Task: estimate the r2SCAN ΔSCF on HSE06 geometries result for a Hf atom (bonded to 6 O at 2.00 to 2.31 Å and 1 F at 2.66 Å; bonded to the added F; 3.1 Å into the amorphous HfO2 from the interface) at an O vacancy with added F (charge +1; 0.5 Å into the amorphous HfO2 from the interface) in a stack of HfO2-on-silicon system with (001) substrate orientation (remark: atoms' shifts narrowly missed their lab check; one small model of the interface; a final state kept from drawing electrons into an empty level; the frozen core made Hf's shifts 21% too large in test molecules).
Answer: ΔE_B(Hf 4f) referenced to the average line position inside the a-HfO2 layer without the defect 0.11 eV

Q: What does optB88-vdW//rev-vdW-DF2 give for the reaction HfCp2N* → HfCpN* + (Cp)* on Hf/N-terminated HfN(100) (remark: the same calculation in rev-vdW-DF2 missed its lab check; an adsorbate's ring lies on the surface, and has nearly left its metal)?
A: The activation energy from the adsorbed reactant is 0.33 eV.